Formula	Functional	Remark	Electron injection barrier [eV]	Hole injection barrier [eV]
ZrGe (010) (Pnma)/SrSb2O6 (10-11) (P-31m) interface	r2SCAN+rVV10 with HSE06 band edges	this method failed a lab check: a barrier's change between two metals on one substrate	0.35	4.51
PtGe2 on top of SiGe (110)	r2SCAN with HSE06 band edges	-	0.96	0.07